Calculated properties

We ran HSE06 hybrid DFT on O migration along the Si⁰–Si²⁺–O path at the Si(001)/SiO2 interface under +3.0% strain (model B, entry 30, Si–Si bond length 2.37 Å, Si–O–Si bond angle 143°) and found that its final-state energy relative to the initial state of the hop is 5.46 eV.
We ran PET-MAD (a learned potential, repeats: 2x2x1) on As migration along Si²⁺-O-Si³⁺ at a rough Si(001)/SiO2 interface under +6.0% strain (across site 30, Si-O-Si angle 171°) and found that its final-state energy relative to the initial state of the hop is 0.190 eV.
When Si diffusion via Si⁰-Si⁺-O at the SiO2/Si(110) interface (model A, entry 9, d(Si-Si) = 2.43 Å, ∠Si-O-Si = 135°) is calculated with HSE06 hybrid DFT, the final-state energy relative to the initial state of the hop is -0.440 eV.
We ran HSE06 (VASP, on a learned potential's structure, mesh: 2) on S migration along the Si⁰-Si³⁺-O pathway at the Si(111)/SiO2 interface (model E, entry 33, Si-Si bond length 2.43 Å, Si-O-Si bond angle 131°) and found that its final-state energy relative to the initial state of the hop is 3.89 eV.